We ran GLLB-SC on CsRbSnF6 (P3m1) (+2% biaxial strain in the (10-10) plane, other dimensions held) and found that its mean electron mass is 0.88 m_e. When Tl2SrPbI6 (C2/m) (-4.5% biaxial strain in the (001) plane, other dimensions held) is calculated with PBEsol, the mean electron mass is 0.29 m_e. When Li2LuCl5 (I4/m) is calculated with LDA (remark: doubtful), the mean electron mass is 1.10 m_e. When ordered Ga0.5Al0.5P0.5Sb0.5 (Pmm2) is calculated with revPBE, the mean electron mass is 0.16 m_e.